First-principles data

ωB97M-V//r2SCAN+rVV10 predicts that Zr(NEtMe)4 adsorbed on amorphous SiO2 with 4.1 OH per nm² (coverage 0.69 per nm², intact) (remark: the same calculation in r2SCAN+rVV10 missed its lab check; one small patch, and a learned potential made the glass; the surface is metastable, as it has a lower form; at best metastable, as a reacted form is lower in r2SCAN+rVV10) has an adsorbate binding energy E_b (more negative = stronger binding) of -1.43 eV. RPA@PBEsol//r2SCAN+rVV10 gives atomic Cl adsorbed on TiN(111), with a full layer of O in the places of the next N, and H on one O in three (adsorbate density 1.08 nm^-2) (remark: not checked against measurements; an idealized termination; a bond of the surface opens) an adsorbate binding energy E_b (more negative = stronger binding) of -2.16 eV. r2SCAN+rVV10 gives 1,3-dimethylimidazol-2-ylidene adsorbed on Ru(0001), with a quarter layer of O in hcp hollows (2×2) (molecular adsorption, coverage 0.99 nm⁻²) (remark: not checked against measurements; a bond of the surface opens) an adsorbate binding energy E_b (more negative = stronger binding) of -2.82 eV. optB88-vdW//rev-vdW-DF2 gives SiI4 on Si-terminated tetragonal MoSi2(112) at an initial Si adatom coverage of 7.3 × 10¹⁴ cm⁻² (A = 1.24 nm²) (remark: the same calculation in rev-vdW-DF2 missed its lab check on clean surfaces; the search may have missed a lower arrangement of the layer) an adsorption energy ΔE_ads (exothermic negative) of -1.02 eV. r2SCAN+rVV10 gives BuPO3H2 adsorbed on hydroxylated anatase TiO2(001), with 4.7 terminal OH per nm² (molecular adsorption, coverage 0.78 nm⁻²) (remark: not checked against measurements; the real surface's reconstruction is left out) an adsorbate binding energy E_b (more negative = stronger binding) of -1.78 eV. rev-vdW-DF2 predicts that CO2 on Rh(111) with 11.9 preadsorbed F atoms per nm² (A = 1.01 nm²) (remark: this method missed its lab check on clean surfaces) has an adsorption energy ΔE_ads (exothermic negative) of -0.38 eV. RPBE-D3//r2SCAN+rVV10 gives SiH3(NMe2) adsorbed on bare InP(110) (molecular adsorption, coverage 0.68 nm⁻²) (remark: the same calculation in r2SCAN+rVV10 missed its lab check) an adsorbate binding energy E_b (more negative = stronger binding) of -0.79 eV. rev-vdW-DF2 predicts that CoCl2 adsorbed on Co(0001) (remark: this method missed its lab check) has an adsorption energy ΔE_ads (exothermic negative) of -3.39 eV and a formation energy relative to Co(s), HCl(g) and H2(g) of -1.89 eV. optB88-vdW//rev-vdW-DF2 gives HCHO on Ni-terminated delta-Ni2Si(100) (axes b < a < c) (remark: the same calculation in rev-vdW-DF2 missed its lab check) an adsorption energy ΔE_ads (exothermic negative) of -1.09 eV and a ΔE_form with CH4, H2O and H2 gases as the energy reference of 1.17 eV. rev-vdW-DF2 predicts that Pt(MeCp)Me3 adsorbed on bare cubic TaN(100), distorted (molecular adsorption, coverage 0.65 nm⁻²) (remark: the same calculation in r2SCAN+rVV10 missed its lab check; partly dissociated, with a bond stretched by over 18%; the thin slab distorts; the surface is metastable, as it has a lower form) has an adsorbate binding energy E_b (more negative = stronger binding) of -2.58 eV. ωB97M-V//r2SCAN+rVV10 predicts that SiH2(NHtBu)2 adsorbed on Si(111), with one CH3 on each top Si atom (molecular adsorption, coverage 0.65 nm⁻²) (remark: not checked against measurements) has an adsorbate binding energy E_b (more negative = stronger binding) of -0.58 eV. rev-vdW-DF2//r2SCAN+rVV10 gives BCl3 on non-crystalline HfO2 with 6.7 F per nm² (molecular adsorption, coverage 0.84 nm⁻²) (remark: not checked against measurements; one small patch, and a learned potential made the glass; the surface is metastable, as it has a lower form) an adsorbate binding energy E_b (more negative = stronger binding) of -1.20 eV. RPBE-D3//r2SCAN+rVV10 predicts that NH3 adsorbate on a hydroxylated In2O3(111) surface (bixbyite structure) with a bridging OH coverage of 3.4 per nm² (molecular adsorption, coverage 0.56 nm⁻²) (remark: not checked against measurements) has an adsorbate binding energy E_b (more negative = stronger binding) of -0.89 eV. rev-vdW-DF2//r2SCAN+rVV10 predicts that acetic acid adsorbed on AlN(0001), with NH2 on three in four of the top Al atoms and NH3 on the rest (coverage 1.00 per nm², intact) (remark: not checked against measurements; the slab has an unscreened polarization field; at best metastable, as a reacted form is lower in r2SCAN+rVV10) has an adsorbate binding energy E_b (more negative = stronger binding) of -0.55 eV. RPA+rSE@PBEsol//r2SCAN+rVV10 predicts that SiMe3Cl adsorbed on β-Si3N4(0001) with 6.0 OH and 6.0 NH per nm² (coverage 0.67 per nm², intact) (remark: not checked against measurements; the surface is metastable, as it has a lower form) has an adsorbate binding energy E_b (more negative = stronger binding) of -0.40 eV. r2SCAN+rVV10 in VASP gives 2-butyne adsorbed on hydroxylated α-Al2O3(0001), with 15.3 bridging OH per nm² (molecular adsorption, coverage 0.73 nm⁻²) (remark: not checked against measurements) an adsorbate binding energy E_b (more negative = stronger binding) of -0.56 eV. rev-vdW-DF2 predicts that C2H6 adsorbed on Si-terminated C49-TiSi2(021) (axes a < c < b) (remark: this method missed its lab check) has an adsorption energy ΔE_ads (exothermic negative) of -0.20 eV and an E_form using CH4 gas and H2 gas as references of 0.51 eV. rev-vdW-DF2 predicts that EtSH adsorbed on bare Pd(111) (coverage 0.95 per nm², intact) (remark: the same calculation in r2SCAN+rVV10 missed its lab check) has an adsorbate binding energy E_b (more negative = stronger binding) of -1.32 eV. rev-vdW-DF2 predicts that HCl adsorbed on Mo(110) precovered with 8.0 N per nm² (1.12 nm² cell) (remark: this method missed its lab check on clean surfaces; an adsorbed state may be short-lived) has an adsorption energy ΔE_ads (exothermic negative) of -0.31 eV. optB88-vdW//rev-vdW-DF2 gives CH2NH adsorbed on Si-terminated IrSi(011) (axes b < a < c) (remark: the same calculation in rev-vdW-DF2 missed its lab check) an adsorption energy ΔE_ads (exothermic negative) of -1.63 eV and a ΔE_form with CH4, NH3 and H2 gases as the energy reference of 0.71 eV. RPBE//rev-vdW-DF2 predicts that adsorbed CH3NHCH2CH2N(CH3)CH3 on Ni/Si-terminated NiSi(111) (remark: the same calculation in rev-vdW-DF2 missed its lab check) has an adsorption energy ΔE_ads (exothermic negative) of -0.14 eV and a ΔE_form with CH4, NH3 and H2 gases as the energy reference of 5.93 eV. rev-vdW-DF2//r2SCAN+rVV10 predicts that Zr(NMe2)4 adsorbed on a free monolayer of MoS2 (molecular adsorption, coverage 0.72 nm⁻²) (remark: not checked against measurements) has an adsorbate binding energy E_b (more negative = stronger binding) of -0.77 eV. RPBE-D3//r2SCAN+rVV10 gives NEt3 adsorbed on bare Cu2O(111) (molecular adsorption, coverage 0.81 nm⁻²) an adsorbate binding energy E_b (more negative = stronger binding) of -1.97 eV. RPBE-D3//r2SCAN+rVV10 gives TiF4 on an unpassivated Ge(100) wafer surface, p(2×2) with buckled dimers (molecular adsorption, coverage 0.78 nm⁻²) (remark: the same calculation in r2SCAN+rVV10 missed its lab check) an adsorbate binding energy E_b (more negative = stronger binding) of -0.26 eV. rev-vdW-DF2 predicts that Al(CH3)F2 adsorbed on the Al-terminated Al3Ta(110) surface (remark: this method missed its lab check) has an adsorption energy ΔE_ads (exothermic negative) of -2.08 eV and a reaction energy to form it from solid aluminum and gaseous CH4, HF and H2 of -4.14 eV. vdW-DF2 gives HBr/RuAl(110), clean surface (molecular adsorption, coverage 1.00 nm⁻²) (remark: the same calculation in r2SCAN+rVV10 missed its lab check; at best metastable, as a reacted form is lower in r2SCAN+rVV10) an adsorbate binding energy E_b (more negative = stronger binding) of -0.30 eV. RPBE-D3//r2SCAN+rVV10 gives AlCl3 on freestanding 1L-MoSe2 (molecular adsorption, coverage 0.66 nm⁻²) (remark: not checked against measurements; counts from the monomer, though the vapour can be largely dimers) an adsorbate binding energy E_b (more negative = stronger binding) of -0.85 eV. r2SCAN+rVV10//rev-vdW-DF2 predicts that CH2CO adsorbed on Pt(111) (remark: the same calculation in rev-vdW-DF2 missed its lab check) has an adsorption energy ΔE_ads (exothermic negative) of -2.11 eV and a ΔE_form with CH4, H2O and H2 gases as the energy reference of 2.18 eV.